cubic GaS (gallium(II) sulfide) (Fm-3m) / vdW-DF-cx / mean density of states in a window of roughly ±0.2 eV centred on EF 0.415 states/eV per atom / Fermi-surface average of vF 8.834 10⁵ m/s / relative energy vs. the R-3m polymorph 186.6 meV atom⁻¹
orthorhombic FeNbO2Se2 (Cmmm) / PBEsol (remark: not the ground state) / mean density of states in a window of roughly ±0.2 eV centred on EF 0.700 states/eV per atom / spin polarization ratio near the Fermi energy -25.32 % / maximum spin magnetic moment on a single atom 2.965 μB
trigonal Y2SbTe2S (P-3m1) / revPBE / mean density of states in a window of roughly ±0.2 eV centred on EF 0.544 states/eV per atom
orthorhombic CoCuSn2 (Pmn2_1) / r2SCAN / mean density of states in a window of roughly ±0.2 eV centred on EF 0.447 states/eV per atom
monoclinic ordered NiGe0.5Si0.5 (P2_1), +1% biaxial strain parallel to (001), zero out-of-plane strain / PBEsol / mean density of states in a window of roughly ±0.2 eV centred on EF 0.368 states/eV per atom / strain energy 2.628 meV atom⁻¹ / mean biaxial stress (tension positive) 3.523 GPa
FeNiB2 (I-4m2) / PBEsol / mean density of states in a window of roughly ±0.2 eV centred on EF 0.623 states/eV per atom / spin polarization ratio near the Fermi energy -44.70 % / maximum spin magnetic moment on a single atom 1.085 μB
cubic K2AuMnF6 (Fm-3m), with the lattice vectors of K2AgMnF6 / LAK / mean density of states in a window of roughly ±0.2 eV centred on EF 0.131 states/eV per atom / spin polarization ratio near the Fermi energy 100 % / maximum spin magnetic moment on a single atom 3.962 μB
Cu4InBi (P-6m2), on the lattice of Co4InBi / PBEsol / mean density of states in a window of roughly ±0.2 eV centred on EF 0.290 states/eV per atom
tetragonal In (indium) (I4_1/amd) / PBEsol+D3 / mean density of states in a window of roughly ±0.2 eV centred on EF 0.529 states/eV per atom / Fermi-surface average of vF 13.16 10⁵ m/s
rhombohedral Hf2Zr2C3N (R3m) / PBE / mean density of states in a window of roughly ±0.2 eV centred on EF 0.159 states/eV per atom
orthorhombic HfZrNb3CN4 (Imm2), -2% isotropic strain within the (001) plane / LDA / mean density of states in a window of roughly ±0.2 eV centred on EF 0.387 states/eV per atom
trigonal InBNP (P3m1) / PBEsol+D3 / mean density of states in a window of roughly ±0.2 eV centred on EF 0.225 states/eV per atom
B2 cobalt aluminide (Pm-3m), under uniaxial strain of +1.5% in the [001] direction / PBEsol / mean density of states in a window of roughly ±0.2 eV centred on EF 0.419 states/eV per atom / strain energy 1.857 meV atom⁻¹ / uniaxial tensile stress (negative in compression) 3.155 GPa
cubic TaC (tantalum carbide) (Fm-3m), with the lattice vectors of PaC / LDA / mean density of states in a window of roughly ±0.2 eV centred on EF 0.498 states/eV per atom / Fermi-surface average of vF 6.800 10⁵ m/s
ZrTe2 (zirconium ditelluride), 2D form / PBE / mean density of states in a window of roughly ±0.2 eV centred on EF 0.331 states/eV per atom
tetragonal InVSi2S2 (P4mm) / PBE / mean density of states in a window of roughly ±0.2 eV centred on EF 0.484 states/eV per atom / spin polarization ratio near the Fermi energy 44.22 % / maximum spin magnetic moment on a single atom 0.726 μB